compound & space group & method & magnetic anisotropy constant [MJ/m³] & magnetic anisotropy energy [meV per magnetic atom] \\
\hline
CsVI3 & P63/mmc & r²SCAN with spin–orbit coupling & -0.21 & -0.26 \\